First-principles data

1. HO2⁻-mediated cleavage of the Si-N bond of the silicon nitride cluster model Si(NHSiH3)(NH2)2-NH2 in water, the O-O bond of HO2⁻ staying intact, 3 further explicit waters, etchant at 1 mol/L, associative path: LC-ωPBE-D3(BJ)/SMD//B3LYP-D4 (remark: this method missed its lab check) Gibbs energy of the reactant complex relative to the separated reactants (25 °C) 19.4 kJ/mol, Gibbs energy of the first transition state relative to the separated reactants (Si-O forms, 25 °C) 41.3 kJ/mol, Gibbs energy of the first intermediate relative to the separated reactants (adduct, 25 °C) 38.8 kJ/mol, Gibbs energy of the second transition state relative to the separated reactants (H transfer, 25 °C) 34.3 kJ/mol, Gibbs energy of the second intermediate relative to the separated reactants (adduct, 25 °C) 11.7 kJ/mol, Gibbs energy of the third transition state relative to the separated reactants (Si-N breaks, 25 °C) 17.0 kJ/mol
2. Ge-Ge bond breaking by HF in aqueous germanium etching (cluster model GeH2(GeH3)-GeH3), 2 further explicit waters, etchant at 1 mol/L, direct path with no adduct: ωB97M-V/C-PCM//B3LYP-D4 (remark: this method missed its lab check) Gibbs energy of the reactant complex relative to the separated reactants (25 °C) 40.6 kJ/mol, Gibbs energy of the transition state relative to the separated reactants (Ge-F forms, Ge-Ge breaks and 3 H transfers, 25 °C) 199.7 kJ/mol, Gibbs energy of the product complex relative to the separated reactants (25 °C) 39.4 kJ/mol
3. Si-C oxidation in SiF3-CH2SiH3 (SiC or SiCO cluster model) by peroxyethanoic acid, aqueous, 3 further explicit waters, etchant at 1 mol/L, multistep oxidation: ωB97M-V/C-PCM//B3LYP-D4 (remark: this method missed its lab check) Gibbs energy of the reactant complex relative to the separated reactants (25 °C) 34.2 kJ/mol, Gibbs energy of the first transition state relative to the separated reactants (2 Si-O bonds form and H transfer, 25 °C) 83.3 kJ/mol, Gibbs energy of the intermediate relative to the separated reactants (adduct, 25 °C) 57.7 kJ/mol, Gibbs energy of the product complex relative to the separated reactants (25 °C) -282.6 kJ/mol
4. Al–As oxidation by H2O2(aq) in AlAs modeled as the AlCl2(H2O)-AsH2 cluster, 3 further explicit waters, etchant at 1 mol/L, multistep oxidation: ωB97M-V/SMD//B3LYP-D4 (remark: this method missed its lab check; includes the metal's uptake of water; the metal may hold too few waters) Gibbs energy of the reactant complex relative to the separated reactants (25 °C) 3.1 kJ/mol, Gibbs energy of the first transition state relative to the separated reactants (H transfer, 25 °C) 43.2 kJ/mol, Gibbs energy of the first intermediate relative to the separated reactants (with the bond whole and no new group other than water on the metal, 25 °C) -53.3 kJ/mol, Gibbs energy of the second transition state relative to the separated reactants (Al-O forms, 25 °C) -13.8 kJ/mol, Gibbs energy of the second intermediate relative to the separated reactants (with the bond whole and a new group other than water on the metal, 25 °C) -40.7 kJ/mol, Gibbs energy of the third transition state relative to the separated reactants (2 H transfers, 25 °C) -12.8 kJ/mol
5. aqueous reaction Si(NH2)2(OH)-NHSiH3 + H3PO4 + H3O⁺ (Si–N cleavage, silicon nitride cluster model), 3 further explicit waters, etchant at 1 mol/L, its parts already together, associative path: PBE0-D3(BJ)/SMD//B3LYP-D4 (remark: this method missed its lab check) Gibbs energy of the reactant complex relative to the separated reactants (25 °C) -35.7 kJ/mol, Gibbs energy of the first transition state relative to the separated reactants (Si-O forms, 25 °C) -27.5 kJ/mol, Gibbs energy of the second transition state relative to the separated reactants (H transfer, 25 °C) -51.2 kJ/mol, Gibbs energy of the second intermediate relative to the separated reactants (adduct, 25 °C) -65.8 kJ/mol, Gibbs energy of the third transition state relative to the separated reactants (H transfer, 25 °C) -55.2 kJ/mol
6. Si–Ge bond cleavage in Si(GeH3)2(OH)-GeH3 (a cluster model of SiGe) by HF together with H3O⁺ in aqueous solution, 3 further explicit waters, etchant at 1 mol/L, its parts already together, associative path: r²SCAN-D4/SMD//B3LYP-D4 (remark: this method missed its lab check) Gibbs energy of the reactant complex relative to the separated reactants (25 °C) 19.7 kJ/mol, Gibbs energy of the first transition state relative to the separated reactants (Si-F forms and H transfer, 25 °C) 49.7 kJ/mol, Gibbs energy of the first intermediate relative to the separated reactants (adduct, 25 °C) 45.7 kJ/mol, Gibbs energy of the second transition state relative to the separated reactants (Si-Ge breaks and H transfer, 25 °C) 109.0 kJ/mol, Gibbs energy of the second intermediate relative to the separated reactants (with the bond broken and a new group on the center, 25 °C) 85.4 kJ/mol, Gibbs energy of the product complex relative to the separated reactants (25 °C) -61.3 kJ/mol
7. neutral hydrolysis of the B–O bond of the borosilicate glass model cluster B(OH)2–OSi(OH)3 in water, 4 further explicit waters, in pure water, associative path: PBE0-D3(BJ)/SMD//B3LYP-D4 (remark: this method missed its lab check) Gibbs energy of the reactant complex relative to the separated reactants (25 °C) 4.4 kJ/mol, Gibbs energy of the first transition state relative to the separated reactants (B-O forms, 25 °C) 37.3 kJ/mol, Gibbs energy of the first intermediate relative to the separated reactants (adduct, 25 °C) 26.3 kJ/mol, Gibbs energy of the second intermediate relative to the separated reactants (adduct, 25 °C) 43.5 kJ/mol, Gibbs energy of the third transition state relative to the separated reactants (B-O breaks and 2 H transfers, 25 °C) 49.5 kJ/mol, Gibbs energy of the product complex relative to the separated reactants (25 °C) 8.2 kJ/mol
8. wet-etch step in which aqueous NH2O⁻ breaks the Si-H bond of the silicon model cluster Si(SiH3)(OH)2-H, 3 further explicit waters, etchant at 1 mol/L, associative path: ωB97M-V/SMD//B3LYP-D4 (remark: this method missed its lab check) Gibbs energy of the reactant complex relative to the separated reactants (25 °C) -26.5 kJ/mol, Gibbs energy of the first transition state relative to the separated reactants (Si-O forms and H transfer, 25 °C) 7.3 kJ/mol, Gibbs energy of the first intermediate relative to the separated reactants (adduct, 25 °C) -13.8 kJ/mol, Gibbs energy of the second transition state relative to the separated reactants (Si-H breaks, 25 °C) 38.8 kJ/mol, Gibbs energy of the second intermediate relative to the separated reactants (with the bond broken and a new group on the center, 25 °C) 5.1 kJ/mol, Gibbs energy of the third transition state relative to the separated reactants (H transfer, 25 °C) 11.7 kJ/mol